amorphous InGaZnO$_4$ (a-InGaZnO$_4$), Zn atom (neighbours O at 1.99, 2.08, 2.14 and 2.21 Å; H at 1.72 Å; nearest metal In at 3.05 Å; 1.72 Å from the defect) at an O vacancy holding one H (charge -1; as H on metal; the missing O was bonded to 2 Ga and 1 Zn; nearest metals Ga at 1.9 Å, Zn at 2.1 Å, Ga at 2.7 Å, Ga at 3.1 Å and Zn at 3.4 Å) / HSE06 on r2SCAN geometries (remark: such values missed their lab check; a learned potential made the glass; it may ionize in a larger cell; metals trap two of the electrons, and in HSE06 such forms are almost never as stable as charge +1) / ⁶⁷Zn quadrupole coupling C_Q (eQV_zz/h) -14.3 MHz / η$_Q$ 0.55